## a-InGaZnO$_{4}$ (cooling rate 270 K/ps), O atom (bonded to 2 Ga and 2 Zn; 3.63 Å from the defect) at an O vacancy (charge 0; the missing O was bonded to 1 In and 2 Zn; nearest metals Zn at 1.7 Å, Zn at 1.7 Å, In at 2.5 Å, Ga at 3.6 Å and Zn at 3.6 Å)
r2SCAN results
remark: such values missed their lab check; a learned potential made the glass; the sign means little, as η is near 1
electric quadrupole coupling constant C_Q of the O-17 nucleus: 3.89 MHz
electric-field-gradient (EFG) asymmetry η: 0.94